Task: estimate the r²SCAN result for Zr2V4Zn3C3 [C2/c].
Answer: PDOS(E_F) of zirconium 4d orbitals per eV per atom of Zr 0.57, PDOS(E_F) of vanadium 3d orbitals per eV per atom of V 0.86, PDOS(E_F) of zinc 3d orbitals per eV per atom of Zn 0.015 and PDOS(E_F) of carbon 2p orbitals per eV per atom of C 0.060

Q: What does r²SCAN give for SrZnIn3 [Cmcm]?
A: The PDOS(E_F) of strontium 4d orbitals per eV per atom of Sr is 0.27, the PDOS(E_F) of zinc 3d orbitals per eV per atom of Zn is 0.006, the PDOS(E_F) of indium 5s orbitals per eV per atom of In is 0.054 and the PDOS(E_F) of indium 5p orbitals per eV per atom of In is 0.25.

Q: What does r²SCAN give for YRuSn2 [Cmcm]?
A: The PDOS(E_F) of yttrium 4d orbitals per eV per atom of Y is 0.42, the PDOS(E_F) of ruthenium 4d orbitals per eV per atom of Ru is 0.57, the PDOS(E_F) of tin 5s orbitals per eV per atom of Sn is 0.019 and the PDOS(E_F) of tin 5p orbitals per eV per atom of Sn is 0.19.

Task: estimate the r²SCAN result for Sc6As2PTe3 [C2/m].
Answer: PDOS(E_F) of scandium 3d orbitals per eV per atom of Sc 0.72, PDOS(E_F) of arsenic 4s orbitals per eV per atom of As 0.004, PDOS(E_F) of arsenic 4p orbitals per eV per atom of As 0.051, PDOS(E_F) of phosphorus 3p orbitals per eV per atom of P 0.034, PDOS(E_F) of tellurium 5s orbitals per eV per atom of Te 0.003 and PDOS(E_F) of tellurium 5p orbitals per eV per atom of Te 0.071

Task: estimate the r²SCAN result for Cr2AgAu9 [P4/mmm].
Answer: PDOS(E_F) of chromium 3d orbitals per eV per atom of Cr 0.25, PDOS(E_F) of silver 4d orbitals per eV per atom of Ag 0.022 and PDOS(E_F) of gold 5d orbitals per eV per atom of Au 0.092

Q: What does r²SCAN give for LaRu2RhB2 [Cmmm]?
A: The PDOS(E_F) of lanthanum 5d orbitals per eV per atom of La is 0.28, the PDOS(E_F) of lanthanum 4f orbitals per eV per atom of La is 0.080, the PDOS(E_F) of ruthenium 4d orbitals per eV per atom of Ru is 0.81, the PDOS(E_F) of rhodium 4d orbitals per eV per atom of Rh is 0.34 and the PDOS(E_F) of boron 2p orbitals per eV per atom of B is 0.17.

Task: estimate the r²SCAN result for YNiIr2B [P4/mmm].
Answer: PDOS(E_F) of yttrium 4d orbitals per eV per atom of Y 0.035, PDOS(E_F) of nickel 3d orbitals per eV per atom of Ni 0.34, PDOS(E_F) of iridium 5d orbitals per eV per atom of Ir 0.094 and PDOS(E_F) of boron 2p orbitals per eV per atom of B 0.080

Q: What does r²SCAN give for Ca2Au3Zn2 [C2/m]?
A: The PDOS(E_F) of calcium 3d orbitals per eV per atom of Ca is 0.53, the PDOS(E_F) of gold 5d orbitals per eV per atom of Au is 0.056 and the PDOS(E_F) of zinc 3d orbitals per eV per atom of Zn is 0.007.

Q: What does r²SCAN give for Al6Am4PoO12 [I-43m]?
A: The PDOS(E_F) of aluminum 3p orbitals per eV per atom of Al is 0.00, the PDOS(E_F) of americium 6d orbitals per eV per atom of Am is 0.001, the PDOS(E_F) of americium 5f orbitals per eV per atom of Am is 0.13, the PDOS(E_F) of polonium 6p orbitals per eV per atom of Po is 0.002 and the PDOS(E_F) of oxygen 2p orbitals per eV per atom of O is 0.002.

Q: What does r²SCAN give for La3Cu2In7 [R-3m]?
A: The PDOS(E_F) of lanthanum 5d orbitals per eV per atom of La is 0.99, the PDOS(E_F) of lanthanum 4f orbitals per eV per atom of La is 0.072, the PDOS(E_F) of copper 3d orbitals per eV per atom of Cu is 0.056, the PDOS(E_F) of indium 5s orbitals per eV per atom of In is 0.031 and the PDOS(E_F) of indium 5p orbitals per eV per atom of In is 0.24.

Q: What does r²SCAN give for NbIr2Pt [P4/mmm]?
A: The PDOS(E_F) of niobium 4d orbitals per eV per atom of Nb is 0.33, the PDOS(E_F) of iridium 5d orbitals per eV per atom of Ir is 0.71 and the PDOS(E_F) of platinum 5d orbitals per eV per atom of Pt is 0.47.

Task: estimate the r²SCAN result for La3Au2Al7 [R-3m].
Answer: PDOS(E_F) of lanthanum 5d orbitals per eV per atom of La 0.77, PDOS(E_F) of lanthanum 4f orbitals per eV per atom of La 0.076, PDOS(E_F) of gold 5d orbitals per eV per atom of Au 0.066 and PDOS(E_F) of aluminum 3p orbitals per eV per atom of Al 0.28